* rhombohedral La3Ni2Rh6Pt [R-3m, #166]: r2SCAN meta-GGA field gradient Vzz (Ni) 2.19 ×10²¹ V/m², field gradient's asymmetry (Ni) 0.00, quadrupole coupling size (Ni) 8.59 MHz, highest NQR line (Ni) 4.30 MHz, field gradient Vzz (Rh) -7.79 ×10²¹ V/m², field gradient's asymmetry (Rh) 0.38
* monoclinic Li2CuO2 [C2/m, #12]: r2SCAN+U field gradient Vzz (Li) -0.113 ×10²¹ V/m², field gradient's asymmetry (Li) 0.14, quadrupole coupling size (Li) 0.109 MHz, highest NQR line (Li) 0.055 MHz, field gradient Vzz (Cu) -6.05 ×10²¹ V/m², field gradient's asymmetry (Cu) 0.05
* Rb3LiOsO4 [C2/c]: r2SCAN meta-GGA field gradient Vzz (Li) -0.097 ×10²¹ V/m², field gradient's asymmetry (Li) 0.69, quadrupole coupling size (Li) 0.094 MHz, highest NQR line (Li) 0.050 MHz
* elpasolite Cs2NaScBr6 [Fm-3m, #225]: r2SCAN+rVV10 field gradient Vzz (Cs) 0.00 ×10²¹ V/m², field gradient Vzz (Na) 0.00 ×10²¹ V/m², field gradient Vzz (Sc) 0.00 ×10²¹ V/m², field gradient Vzz (Br) 12.5 ×10²¹ V/m², field gradient's asymmetry (Br) 0.00, quadrupole coupling size (Br) 93.0 MHz